α-cristobalite SiO2(101) surface with a single-silanol density of 4.9 nm⁻², reaction O-BCl2* + H2O + H2O → O-BCl(OH)* + HCl + H2O (co-reactant's ligand exchange; following O-H* + BCl3 → O-BCl2* + HCl; the grafted B is bonded to one O of the surface), surface supercell of 1.63 nm² by r2SCAN+rVV10 (remark: not checked against measurements) → coadsorption energy Eco-ads of both molecules before they react, negative if bound -1.75 eV, overall reaction energy, from separated reactants to separated products -0.51 eV, energy change from the separated reactants to the separated products, at the energetically preferred site found -0.66 eV, E(adsorbed products) − E(separated reactants), before desorption -1.57 eV, total desorption energy of the two gaseous products 1.06 eV
Si(111) with one H bonded to every outermost Si atom, etch step (*Si)SiHF2 + HF(g) + H2O(g) → *SiH + H2O(g) + SiHF3(g) (HF breaking the last Si-Si back bond, with H2O as the proton's relay), cell area 1.15 nm² by HSE06-D3(BJ)//r2SCAN+rVV10 (remark: not checked against measurements) → initial-state coadsorption energy E_coads for both molecules (negative values indicate binding) -0.77 eV, net reaction energy including product desorption, relative to the separated reactants -1.17 eV, energy of the adsorbed products relative to the separated reactants, before desorption -1.57 eV, total desorption energy of both gaseous products 0.40 eV
β-Si3N4(0001) surface with 6.0 Cl atoms and 6.0 NH groups per nm², etch step (*N)2(*NH)SiCl + HF(g) + NH3(g) → (*N)2(*NH)SiF + HCl(g) + NH3(g) (HF replacing Cl, with NH3 as the proton's relay), in-plane cell area of 1.50 nm² by HSE06-D3(BJ)//r2SCAN+rVV10 (remark: not checked against measurements) → E(slab with both reactants co-adsorbed) − E(slab) − ΣE(isolated molecules) -0.86 eV, energy of the separated products relative to the separated reactants -0.46 eV
fluorinated monoclinic HfO2(001), with 7.6 bridging F per nm², etch step *HfF2 + *O + HF(g) + H2O(g) → *HfF2-F + *O-H + H2O(g) (HF splitting its H-F bond over HfF2 and O, with H2O as the proton's relay), cell area 1.06 nm² by r2SCAN+rVV10 (remark: not checked against measurements; the surface is metastable, as it has a lower form) → initial-state coadsorption energy E_coads for both molecules (negative values indicate binding) -2.10 eV, net reaction energy including product desorption, relative to the separated reactants -1.67 eV, energy of the adsorbed products relative to the separated reactants, before desorption -2.35 eV, E_des(product) 0.67 eV
Ge(111), with one Cl on each top Ge atom, etch step (*Ge)3GeCl + H2O(g) + H2O(g) → (*Ge)3Ge(OH) + HCl(g) + H2O(g) (H2O replacing Cl, with a second H2O as the proton's relay), 1.25 nm² cell by rev-vdW-DF2//r2SCAN+rVV10 (remark: not checked against measurements) → E(slab with both reactants co-adsorbed) − E(slab) − ΣE(isolated molecules) -0.43 eV, energy of the separated products relative to the separated reactants 0.54 eV, reaction energy ΔEr (free reactants to adsorbed products, desorption excluded) -0.11 eV, total desorption energy of the two gaseous products 0.65 eV
Si0.5Ge0.5(100)-(2×1), with one H on each dimer atom, etch step (*Ge)Ge(OH)3 + H2O(g) + H2O(g) → *GeH + Ge(OH)4(g) + H2O(g) (H2O breaking the last Ge-Ge back bond, with a second H2O as the proton's relay; once the site has reacted with 2 H2O), 1.22 nm² cell by r2SCAN+rVV10 (remark: not checked against measurements; one random arrangement of the alloy) → initial-state coadsorption energy E_coads for both molecules (negative values indicate binding) -1.01 eV, net reaction energy including product desorption, relative to the separated reactants 0.24 eV, energy of the adsorbed products relative to the separated reactants, before desorption -0.70 eV, total desorption energy of both gaseous products 0.94 eV